Calculated properties

Within r2SCAN+rVV10, VCsI3 [Pm-3m] is found to have an electron density-of-states effective mass of 3.16 mₑ, an effective electron mass m_n* in the direction of lowest mass of 1.29 mₑ, an electron effective mass in the heaviest direction of 1.29 mₑ, a vertical energy gap from the conduction band edge to the next band up of 0.13 eV, a valence-band DOS effective mass of 12.25 mₑ and a m_h* along the lightest direction of 3.10 mₑ.